Task: estimate the r2SCAN result for an O atom (bonded to 2 In and 2 Zn; to 2 In and 1 Zn without the defect; 2.74 Å from the defect) at interstitial H (charge -1; as H on metal; nearest metals In at 1.8 Å, In at 2.1 Å, Zn at 2.9 Å, In at 3.4 Å and In at 3.5 Å) in low-density amorphous InGaZnO₄ (5.53 g/cm³) (remark: such values missed their lab check; a learned potential made the glass; usually not the lowest form at this charge).
Answer: ¹⁷O quadrupolar coupling constant C_Q -3.72 MHz and quadrupolar asymmetry 0.40

Q: What does r2SCAN give for an O atom (of a hydroxyl; neighbours Zn at 1.96 Å (which has 4 O), In at 2.13 Å (5 O); H at 0.979 Å; 0.98 Å from the defect) at interstitial H (charge +1; as a hydroxyl; nearest metals Zn at 2.3 Å, In at 2.5 Å, Zn at 2.6 Å, In at 2.7 Å and Zn at 3.2 Å) in amorphous InGaZnO_x (In/Ga/Zn molar ratio 1/1/2) (remark: such values missed their lab check; a learned potential made the glass; the sign means little, as η is near 1)?
A: The ¹⁷O quadrupolar coupling constant C_Q is -5.45 MHz and the quadrupolar asymmetry is 0.96.